formula & space group & system & theory & remark & formation enthalpy [eV] \\
\hline
Ti$_5$VAu$_2$ & P$\bar{4}$m2 & neutral $\mathrm{Au_{V}}$ center, 32-atom simulation cell, with respect to the elemental phases & PBEsol & - & -0.3 \\
Bi$_3$AsS$_3$ & P2$_1$/m & neutral $\mathrm{V_{As}}$ center, 28-atom simulation cell, with respect to the elemental phases & LDA & - & 1.3 \\
Mg$_3$MnO$_4$ & Cmmm & neutral $\mathrm{V_{Mg}}$ center (site 2 of 2), 32-atom simulation cell, with respect to the elemental phases & r2SCAN & doubtful & 4.0 \\
Cs2CaCd2S4 & C2/m & neutral Cu interstitial, 36-atom cell, from the pure elements & PET-OMat-S+D3(BJ) (machine-learned potential) & - & 1.4 \\
CsPbI3 & Cmcm & neutral Cs vacancy, 30-atom cell, from the pure elements & r2SCAN+rVV10 & doubtful: it includes the strain energy of another functional's geometry & 4.6 \\
CaLa$_3$Pt$_2$ & Pmc2$_1$ & neutral $\mathrm{Ca_{Pt}}$ center (next to 2 Ca and 5 La), 24-atom simulation cell, with respect to the elemental phases & HSE06 & doubtful: it includes the strain energy of another functional's geometry & 4.8 \\
Ca$_3$PtGa$_3$Sn$_2$ & P31m & neutral $\mathrm{V_{Sn}}$ center, 27-atom simulation cell, with respect to the elemental phases & r2SCAN & - & 0.9 \\
TiTa$_2$W$_5$ & I4/mmm & neutral $\mathrm{V_{Ti}}$ center, 32-atom simulation cell, with respect to the elemental phases & r2SCAN+SOC & doubtful: it includes the strain energy of another functional's geometry & 4.3 \\
Y$_4$Ir$_7$Ge$_6$ & Im$\bar{3}$m & neutral $\mathrm{V_{Ir}}$ center (4-fold site), 34-atom simulation cell, with respect to the elemental phases & r2SCAN & - & 1.6 \\
InGa$_2$AlAs$_4$ & I$\bar{4}$2m & neutral $\mathrm{Li_{i}}$ center, 32-atom simulation cell, with respect to the elemental phases & MACE-MPA-0 (machine-learned potential) & - & -0.4 \\
V$_3$Cr$_5$ & P4/mmm & neutral $\mathrm{Vac_{Cr}}$ center (next to 9 Cr and 5 V), Cr-rich limit, 32-atom supercell & MS-PBEl & doubtful: it includes the strain energy of another functional's geometry & 3.4 \\
Ta$_3$TiV$_2$C$_6$ & P3m1 & neutral $\mathrm{Vac_{Ta}}$ center (site 3 of 3), 48-atom simulation cell, with respect to the elemental phases & HSE06 & doubtful: it includes the strain energy of another functional's geometry & 4.3 \\
CuF$_3$ & Im$\bar{3}$ & neutral $\mathrm{F_{i}}$ center, F-rich limit, 32-atom supercell & HSE06 & doubtful: it includes the strain energy of another functional's geometry & 2.4 \\
GeAl$_2$O$_4$ & Ama2 & neutral $\mathrm{Ge_{i}}$ center, 42-atom simulation cell, with respect to the elemental phases & r2SCAN & - & 4.2 \\
Nb3Mo3CN5 & P3m1 & neutral C-on-N antisite (site 5 of 5), 48-atom cell, from the pure elements & PBEsol & - & 0.9 \\
Sn$_2$GeSi & P6$_3$mc & neutral $\mathrm{Si_{Sn}}$ center (next to 1 Si and 3 Sn), 32-atom simulation cell, with respect to the elemental phases & revTPSS & doubtful: it includes the strain energy of another functional's geometry & -0.1 \\
YGa2AlN4 & Pmm2 & neutral Y-on-Ga antisite, 32-atom cell, from the pure elements & PBEsol & - & -1.6 \\
Ca$_4$RhPd$_3$ & P4/mmm & neutral $\mathrm{V_{Pd}}$ center (site 1 of 3), 32-atom simulation cell, with respect to the elemental phases & OFR2 & doubtful: it includes the strain energy of another functional's geometry & 0.8 \\
Sc$_2$Rh$_4$Pt$_2$B & I4/mmm & neutral $\mathrm{Pt_{Rh}}$ center, 36-atom simulation cell, with respect to the elemental phases & r2SCAN+SOC & doubtful: it includes the strain energy of another functional's geometry & -0.4 \\
Ba$_2$TiTaO$_6$ & Fm$\bar{3}$m & neutral $\mathrm{V_{Ba}}$ center, 40-atom simulation cell, with respect to the elemental phases & r2SCAN+SOC & - & 3.5 \\
Hg$_2$Zn$_3$Se$_5$ & Cm & neutral $\mathrm{Se_{Hg}}$ center (site 2 of 2), 30-atom simulation cell, with respect to the elemental phases & PBEsol & - & 1.5 \\
Ge$_{10}$Si$_3$C$_3$ & P3m1 & neutral $\mathrm{V_{Si}}$ center (next to 4 Ge), 48-atom simulation cell, with respect to the elemental phases & SG4 & doubtful: it includes the strain energy of another functional's geometry & 0.1 \\
Co5PtAl6 & Cmmm & neutral Co vacancy (site 2 of 3), 36-atom cell, from the pure elements & PBEsol & - & 1.0 \\
LiBa$_3$Nb$_2$O$_9$ & P$\bar{3}$m1 & neutral $\mathrm{V_{Ba}}$ center (site 1 of 2), 45-atom simulation cell, with respect to the elemental phases & MACE-MPA-0 (machine-learned potential) & - & 9.6 \\
La2Te5 & Cmcm & neutral Te vacancy (site 2 of 5), 28-atom cell, La-rich & r2SCAN+D3(BJ) & - & 1.4 \\
Hf$_2$AlN MAX phase & - & neutral $\mathrm{N_{i}}$ center, 32-atom simulation cell, with respect to the elemental phases & PET-MAD-S 1.6 (machine-learned potential) & - & -1.0 \\
RhCu$_5$ & R32 & neutral $\mathrm{V_{Rh}}$ center, Cu-rich limit, 24-atom supercell & LDA & doubtful: it includes the strain energy of another functional's geometry & 1.7 \\
Y$_2$LuAlO$_6$ & R$\bar{3}$ & neutral $\mathrm{V_{Y}}$ center, 30-atom simulation cell, with respect to the elemental phases & r2SCAN+D3(BJ)-ATM & - & 12.9 \\
ZrTi$_4$S$_{10}$ & P$\bar{3}$m1 & neutral $\mathrm{Zr_{i}}$ center, 45-atom simulation cell, with respect to the elemental phases & SevenNet-l3i5+D3(BJ) (machine-learned potential) & doubtful: the cell, or its vacuum, may be too small for this result & -3.5 \\
YAgPd$_6$O$_8$ & Pm$\bar{3}$ & neutral $\mathrm{V_{Pd}}$ center, 32-atom simulation cell, with respect to the elemental phases & MACE-MPA-0+D3(BJ) (machine-learned potential) & - & 1.5 \\
Ca5As4P4 & C2/m & neutral As vacancy, 26-atom cell, from the pure elements & HSE06 & doubtful: it includes the strain energy of another functional's geometry & 2.2 \\
Ge7S2Se2Te3 & Cm & neutral Se vacancy (site 2 of 2), 56-atom cell, from the pure elements & r2SCAN & - & 2.7 \\